First-principles data

SnReS₄ (#160) | vdW-DF3-opt1 | enthalpy of formation: -0.29 eV/atom